Calculated properties

Task: estimate the r2SCAN+rVV10 result for the band of the O-H stretch of weakly hydrogen-bonded OH bonded to Si (the lower in wavenumber of 2 such; 3 modes per cell) at the reacting site before the step O-SiMe3* + AlCl3 → O-AlCl2* + SiMe3Cl (earlier: SiMe3(NMe2) binds at O-H and loses NMe2 as HNMe2) on α-cristobalite SiO₂(101) slab bearing 4.9 single silanols (≡Si-OH) per square nanometer of surface (1.6 nm² cell) (remark: not checked against measurements).
Answer: IR intensity per cell with the field normal to the surface 51 km/mol